DFT results

Ga3Si4S3 (space group P3m1) by r2SCAN+rVV10 → formation energy from the elements -0.43 eV/atom
Ca<sub>4</sub>CsO<sub>16</sub>Ta<sub>4</sub>V (space group P2<sub>1</sub>/c, monoclinic) by HSE06 → calculated band gap 1.39 eV